HSE06+D3(BJ) predicts that C5H8BrIN2OTe (P-1) has an E_form of -0.28 eV atom⁻¹.